Computed values

Within r2SCAN, the (100) face of Na₂MgSnSe₄ (space group No. 82) (10.3 Å thick) is found to have an electron affinity χ of 4.1 eV.
A two-dimensional (2D) nanosheet of PtSn₂Nb₂S₁₀ (space group No. 8) (1 ML) was studied in rVV10, where its electron affinity χ equals 5.8 eV.
The (110) face of chalcopyrite In₀.₅Ga₀.₅Sb (13.4 Å thick) was studied in PBEsol, where its electron affinity χ equals 4.0 eV.
The (010) face of ordered Mg₀.₄Zn₀.₆S₀.₈Se₀.₂ (space group No. 8) (7.8 Å thick) was studied in HSE06, where its electron affinity χ equals 3.1 eV.
The (010) face of magnesium orthogermanate (Mg₂GeO₄) (space group No. 55) (13.5 Å thick) was studied in PBEsol, where its electron affinity χ equals 3.3 eV.
The (010) surface of Al2AsSb (space group Pmc21) (21.7 Å film) was studied in PBEsol, where its electron affinity χ equals 4.2 eV.
The (100) surface of In4GaAs2Sb3 (space group Imm2) (8.9 Å film) was studied in HISS, where its electron affinity χ equals 3.8 eV.
Within LDA, the (100) face of tetragonal double perovskite strontium zinc tungstate (8.3 Å thick) is found to have an electron affinity χ of 3.1 eV.
A (111)-cut slab of Sr₂Rh (about 8 Å thick, with sodium in place of the outermost strontium) was studied in MS-B86bl, where its electron affinity χ equals 2.3 eV.
The (001) face of CaZnP (space group No. 12) (12.5 Å thick) was studied in HSE06, where its electron affinity χ equals 1.8 eV.
The (110) surface of DyVO4 (space group I41/amd) (7.6 Å film) was studied in PBEsol, where its electron affinity χ equals 5.8 eV.
A (112̄0)-cut slab of potassium hexafluoroiridate(V) (KIrF₆) (thickness t ≈ 8 Å (ordered-cell indices), Cl substitution at the outermost F sites) was studied in HSE06, where its electron affinity χ equals 6.7 eV.
A two-dimensional (2D) nanosheet of AgNCO (space group No. 11) (2 layers thick) was studied in r2SCAN+D3(BJ), where its electron affinity χ equals 4.3 eV.
Within r2SCAN+rVV10, the (010) face of InAl₂AsSb₂ (space group No. 44) (6.5 Å thick) is found to have an electron affinity χ of 4.9 eV.
The (010) face of anticotunnite cesium sulfide (13.2 Å thick) was studied in r2SCAN, where its electron affinity χ equals 0.8 eV.
Within r2SCAN, the (001) face of K₂IrO₄ (space group No. 12) (5.8 Å thick) is found to have an electron affinity χ of 3.0 eV.